- Ti2V2CN3 (Cmmm): r2SCAN density of states within about 0.2 eV of the Fermi level 0.505 states/eV per atom
- ScInSi2 (P-3m1): HSE06 density of states within about 0.2 eV of the Fermi level 0.223 states/eV per atom
- Ga3B2Sb5 (I-4m2): PBEsol density of states within about 0.2 eV of the Fermi level 0.052 states/eV per atom
- Ir2Pt7 (P-31m): HSE06 density of states within about 0.2 eV of the Fermi level 1.250 states/eV per atom